Crystal; Symmetry; Method; Remark; Result
ordered LiTa0.125Nb0.875O3; R3, No. 146; DFT (r2SCAN); -; bulk modulus B_0 119 GPa
Zr5C3N2 (10-110) surface; R-3m, No. 166; RPBE; -; energy of nitrogen adsorption with the revised Perdew–Burke–Ernzerhof (RPBE) functional -0.14 eV
Cd2Zn2PSe2Br; P-3m1, No. 164; r2SCAN+rVV10; -; total magnetic moment per atom 0.0 μB/atom
Y2Zn4HfO4S5 (100) surface; P-4m2, No. 115; DFT (r2SCAN); -; γ_surf 1.0 J/m^2
PtGe3O8; Pnn2, No. 34; DFT (r2SCAN); -; theoretical electronic band gap 2.2 eV
Ra7Ba25O32; P-6m2, No. 187; DFT (r2SCAN); -; formation enthalpy -2.7 eV atom⁻¹
Hf8O15F2; C2/c, No. 15; hybrid DFT (HSE06); -; theoretical minimum vertical gap between the valence and conduction bands 5.82 eV
LaRhGe2 (131) surface; Cmcm, No. 63; DFT (r2SCAN); on (131), next to La and Rh; r2SCAN dissociative adsorption energy of H2 (adjacent fragments) -0.36 eV
Sr3Al(BO3)3; R-3, No. 148; an optimally tuned hybrid (PBE-based); -; "tuned short-range Fock exchange fraction α 32.9 %; quadratic spread of the Wannier function used to tune the functional 2.75 Å²"
Ag8V7MoF48; C2/m, No. 12; DFT (r2SCAN); the magnetic order is undecided; total magnetic moment per atom 0.0 μB/atom
KWO3; Pm-3m; DFT (r2SCAN); -; "⟨γ⟩_Wulff 1.19 J/m^2; degree of flatness of the equilibrium particle shape 1; elongation of the equilibrium morphology 1; sphericity Ψ of the equilibrium particle shape 0.96; formation energy of a 5-nanometer particle -2.220 eV atom⁻¹"
CuAl3O6; R-3, No. 148; DFT (r2SCAN); -; V/N 9 Å³/atom